Computed values

Ir24CuO52 (C2/m) was studied in DFT-r2SCAN, where its volume equals 11.2 Å³ per atom. As9S7 (P1) was studied in DD-r2SCANH with spin-orbit coupling, where its excess of the least direct gap over the band gap by DD-r2SCANH equals 0.24 eV.